CoMoN₂ [P6₃mc, hexagonal] by r2SCAN (remark: doubtful) → heat of formation -0.27 eV atom⁻¹
HfN₂OZr [I4mm, tetragonal] by SCAN (remark: doubtful: it includes the strain energy of another functional's geometry) → heat of formation -2.47 eV atom⁻¹
AgAuIn [P4/nmm, tetragonal] by N12 → heat of formation -0.10 eV atom⁻¹
As₂CrZr [P-3m1, trigonal] by SevenNet-0 (machine-learned potential) → heat of formation -0.66 eV atom⁻¹
Zr3S5Te [P3m1] by vdW-DF3-opt1 → heat of formation -1.59 eV atom⁻¹
BaMg₄Pb₂Si [P4/mmm, tetragonal] by PBEsol → heat of formation -0.27 eV atom⁻¹
AlNaSe₄Sn [I-4, tetragonal] by SCAN → heat of formation -0.83 eV atom⁻¹
MoPd₂ [R-3m, rhombohedral] by PET-MAD-S 1.6 (machine-learned potential) → heat of formation 0.02 eV atom⁻¹
HfP₂Sc [I4₁/amd, tetragonal] by LDA (remark: doubtful: it includes the strain energy of another functional's geometry) → heat of formation -1.50 eV atom⁻¹
NbS₄Y [C2/c, monoclinic] by MACE-MPA-0 (machine-learned potential) → heat of formation -1.26 eV atom⁻¹
Ti3Ga5 [Pmmm] by BLYP → heat of formation -0.29 eV atom⁻¹
BrCl₃PbSr [Pmm2, orthorhombic] by AM05 → heat of formation -1.73 eV atom⁻¹
Hf₂N₃Sc [P-3m1, trigonal] by PET-MAD-S 1.6 (machine-learned potential) → heat of formation -2.07 eV atom⁻¹
Ga₂MgSe₃Te [P1, triclinic] by SevenNet-0+D3(BJ) (machine-learned potential) → heat of formation -0.71 eV atom⁻¹
Ta3Ga [Pm-3n] by AM05 → heat of formation -0.11 eV atom⁻¹
BiInTi₆ [P-6m2, hexagonal] by r2SCAN → heat of formation -0.17 eV atom⁻¹
CaSnZn [P6₃/mmc, hexagonal] by LDA → heat of formation -0.53 eV atom⁻¹
ZrZnCu [P-6m2] by RPA@r2SCAN → heat of formation -0.21 eV atom⁻¹
AlBCd₄Ir₄ [C2/m, monoclinic] by HSE06 → heat of formation -0.24 eV atom⁻¹
C₂Nb₃P₂V [P3m1, trigonal] by HSE06 → heat of formation -0.90 eV atom⁻¹
AsIn₄NP₂ [Pmm2, orthorhombic] by HSE06 → heat of formation -0.14 eV atom⁻¹
Ti4MoIr3 [I4/mmm] by PET-OMat-S (machine-learned potential) → heat of formation -0.80 eV atom⁻¹
GeLa₂Ru₂Si [P4mm, tetragonal] by LDA (remark: doubtful: it includes the strain energy of another functional's geometry) → heat of formation -0.71 eV atom⁻¹
HgTe₂Zn [P3m1, trigonal] by HSE06 → heat of formation -0.43 eV atom⁻¹